Compound  Space group  Method  Remark  net magnetization [Bohr magnetons per atom]
Ti-Cu-Be compound Ti6Cu8Be15  Fm-3m, cubic  DFT (r2SCAN)  -  0.00
scandium zirconium silicide Sc7Zr3Si6  Amm2, orthorhombic  DFT (r2SCAN)  -  0.00
tetragonal calcium disilicide  -  r2SCAN+rVV10  -  0.00
cubic caesium niobate  -  r2SCAN+rVV10  -  0.00
MgFeB4  Cmmm  DFT (r2SCAN)  -  0.00
titanium aluminum boride Ti2AlB2  Cmmm, orthorhombic  DFT (r2SCAN)  -  0.00
MgPdAl2  Cmcm  DFT (r2SCAN)  -  0.00
lutetium niobium vanadium oxide Lu4Nb3VO16  C2, monoclinic  DFT (r2SCAN)  -  0.00
LiPt2Zn  Fm-3m  DFT-PBEsol  -  0.00
niobium beryllium boride Nb2Be3B  P-6m2, hexagonal  DFT (r2SCAN)  -  0.00
Ca-Pd-In compound CaPd3In2  P6mm, hexagonal  DFT (r2SCAN)  -  0.00
sodium scandium hydride Na2ScH4  R-3m, rhombohedral  r2SCAN+rVV10  -  0.00
CuAl2  Pnma  DFT (LDA)  -  0.00
V-Re-Ni-Be compound V2Re2NiBe7  P-3m1, trigonal  DFT (r2SCAN)  -  0.00
CuNbO3  R3c  DFT (r2SCAN)  -  0.00
germanium diphosphide (GeP2)  Pa-3, cubic  DFT (r2SCAN)  -  0.00
Na2Ba3Po2F4  I4/mmm, tetragonal  r2SCAN+rVV10  -  0.00
lithium manganese bromide LiMnBr4  P21/c, monoclinic  r2SCAN+U  -  0.67
sodium holmium titanium oxide NaHoTi2O6  Pmc21, orthorhombic  DFT (r2SCAN)  4f moments left out  0.00
Li-Sn compound Li3Sn2  I4/mmm, tetragonal  DFT-PBEsol  -  0.00
NdZnAsO  P4/nmm, tetragonal  DFT (r2SCAN)  4f moments left out  0.00
CsAlP2O7  P21/c, monoclinic  r2SCAN+rVV10  -  0.00
Hg2GeTe4  I-4  r2SCAN+rVV10  -  0.00
ordered ZrGe0.5Si0.5Te  P-4m2, tetragonal  r2SCAN+rVV10  -  0.00